Simulation summary

Al$_3$Ru$_2$Zn [P4/mmm, No. 123] | r2SCAN meta-GGA | average volume per atom: 14 Å³/atom
PdTa$_3$ [Pm$\bar{3}$n, No. 223] | r2SCAN meta-GGA | average volume per atom: 17 Å³/atom
TiAl2 [Cmmm], Na substituting for Ti, 1 in 12 | r2SCAN+D3(BJ) (remark: doubtful: it includes the strain energy of another functional's geometry) | ΔE$_{sub}$: 2.7 eV
L21 GdInPd$_2$, substitutional Y impurity at the Gd site, 1 in 8 | DFT (PBEsol) | density of states within about 0.4 eV of the Fermi energy: 0.585 states/eV per atom | near-E$_F$ spin polarization: -3.42 % | total spin moment m$_s$ of the cell: 50.05 μ_B | maximum atom-resolved spin moment: 6.995 μ_B
Au$_4$In$_4$SeTe$_7$ [Cm, No. 8] | MACE-MPA-0+D3(BJ) (machine-learned potential) | transverse sound velocity v$_t$ of the polycrystalline aggregate: 1.234 km s⁻¹ | θ$_D$ from the mean sound velocity: 129.1 K
CoCNO$_2$H$_5$Cl$_2$ [C2/c, No. 15], neutral vacancy on the N sublattice, 48-atom cell, from the pure elements | HSE06 hybrid DFT (remark: doubtful: it includes the strain energy of another functional's geometry) | formation energy E$_f$: 4.4 eV
CuLa$_2$Si$_2$ (010) surface [C2/m, No. 12], 6.3 Å film | DFT (PBEsol) | density of states within about 0.2 eV of the Fermi energy: 0.828 states/eV per atom
ordered Mg$_{0.25}$Cd$_{0.75}$Te [Amm2, No. 38] | HSE06 hybrid DFT | calculated largest gap near E$_F$: 1.875 eV | calculated HOMO-LUMO energy gap ΔE$_{HL}$: 1.875 eV
Mn$_5$MoV$_4$ [P4/mmm, No. 123] | r2SCAN+rVV10 | density of states within about 0.2 eV of the Fermi energy: 0.438 states/eV per atom
FePt12In3 [P4/mmm], neutral In-on-Pt antisite (site 5 of 5), 32-atom cell, from the pure elements | PET-OMat-S (machine-learned potential) | formation energy E$_f$: -0.3 eV
ordered Ga$_{0.5}$Al$_{0.5}$Sb (100) surface [Pmn2$_1$, No. 31], 17.3 Å film | HSE06 hybrid DFT | E$_{vac}$ − E$_{CBM}$: 3.7 eV
CsPd$_2$Rb$_3$Se$_4$ [Cm, No. 8] | r2SCAN meta-GGA | E$_f$: -1.0 eV per atom
Cr4SnS8 [F-43m], (001) surface, 10.0 Å film | DFT (PBEsol) | density of states within about 0.2 eV of the Fermi energy: 0.307 states/eV per atom | near-E$_F$ spin polarization: 63.66 % | maximum atom-resolved spin moment: 2.650 μ_B
CoIrW$_6$ [Pm$\bar{3}$, No. 200] | MS-B86bl | density of states within about 0.4 eV of the Fermi energy: 0.970 states/eV per atom | near-E$_F$ spin polarization: -6.22 % | maximum atom-resolved spin moment: 1.414 μ_B
Ti2ZrMoSe8 [C2/m] | r2SCAN+rVV10 | E$_f$: -1.1 eV per atom
Pb$_2$SrTe$_3$ [P$\bar{3}$m1, No. 164], neutral vacancy on the Te sublattice (next to 6 Pb), 24-atom cell | HSE06 hybrid DFT | calculated largest gap near E$_F$: 1.164 eV | calculated HOMO-LUMO energy gap ΔE$_{HL}$: 1.164 eV
OTeZr [P4/nmm, No. 129] | r2SCAN+D3(BJ) | E$_f$: -2.4 eV per atom
InNi$_2$O$_4$ [I4$_1$/amd, No. 141], substitutional S impurity at the O site, 1 in 16 | r2SCAN-L | density of states within about 0.4 eV of the Fermi energy: 0.334 states/eV per atom | near-E$_F$ spin polarization: 98.58 % | total spin moment m$_s$ of the cell: 12 μ_B | maximum atom-resolved spin moment: 1.497 μ_B
Nb5Te4 [I4/m] | WC | density of states within about 0.4 eV of the Fermi energy: 0.635 states/eV per atom
MoRu6 [C2/m], (100) surface, 8.4 Å film | DFT (PBEsol) | calculated energy gap: 0.0 eV
MnCo2Al4 [R-3m], neutral Al vacancy (10-fold site), 42-atom cell, from the pure elements | r2SCAN meta-GGA (remark: doubtful) | formation energy E$_f$: 2.6 eV
MnNi$_9$Pt$_2$, film, in (0001) orientation,, about 12 Å thick ({111} on the underlying cubic axes), with Fe for the outermost Ni | DFT (PBEsol) | density of states within about 0.2 eV of the Fermi energy: 1.179 states/eV per atom | near-E$_F$ spin polarization: -39.83 % | maximum atom-resolved spin moment: 3.309 μ_B
Nb$_2$Se$_4$V (010) surface [C2/m, No. 12], 6.9 Å film | DFT (PBEsol) (remark: not the ground state) | surface formation energy: 1.0 J/m^2
As$_2$Ga$_4$NP [I$\bar{4}$2m, No. 121] | HSE06 hybrid DFT | E$_f$: -0.4 eV per atom